First-principles data

(11$\bar{2}$0) Ga$_{3}$AsSb$_{2}$ surface [P3m1], 8.6 Å thick layer by PBE -> conduction band minimum below the vacuum level 3.98 eV
Ga3Al2As3Sb2 [R3m], (11-20) surface, 8.3 Å film by PBE+D3(BJ) -> conduction band minimum below the vacuum level 3.91 eV
SrBiS$_{2}$F [P4/nmm], nanosheet, 1 layer thick by optB88-vdW -> conduction band minimum below the vacuum level 4.50 eV
boron antimonide (BSb), (110)-cut slab, ~8 Å thick by PBE -> conduction band minimum below the vacuum level 4.55 eV
LiBiCl$_{2}$Br$_{2}$ [Cmmm], nanosheet, 2 layers thick by PBE+D3(BJ) -> conduction band minimum below the vacuum level 3.97 eV
(101) NaGaSe$_{2}$ surface [I4/mcm], 7.4 Å thick layer by PBE+D3(BJ) -> conduction band minimum below the vacuum level 3.49 eV
Mo$_{3}$SeS$_{5}$, nanosheet by PBE (remark: doubtful) -> conduction band minimum below the vacuum level 4.33 eV
(0001) ilmenite magnesium metastannate surface, 9.4 Å thick layer by LDA -> conduction band minimum below the vacuum level 3.06 eV
Mg5ZnO6 [C2/m], (100) surface, 19.0 Å film by PBEsol -> conduction band minimum below the vacuum level 1.82 eV
silica (SiO$_{2}$), (0001)-cut slab, ~9 Å thick by PBEsol -> conduction band minimum below the vacuum level 4.65 eV
(11$\bar{2}$0) GaBNP surface [R3m], 8.0 Å thick layer by HSE06@PBE -> conduction band minimum below the vacuum level 3.99 eV
BiSbSTe$_{2}$, nanosheet by PW91 (remark: doubtful) -> conduction band minimum below the vacuum level 5.05 eV